DFT results

Formula  Space group  Case  Functional  Result
monoclinic Ni21Mg16O40  C2/m  temperature: 300  Boltzmann equation in r2SCAN+U  mean width of the phonons, as a share of their frequency, in r2SCAN+U at 300 K 1.1 %; share of the lattice thermal conductivity that is tunnelling between modes at 300 K by the Boltzmann equation in r2SCAN+U 9.03 %
Lu2Mo2O7  I41/a  temperature: 300  Boltzmann equation in r2SCAN+U  mean width of the phonons, as a share of their frequency, in r2SCAN+U at 300 K 22.6 %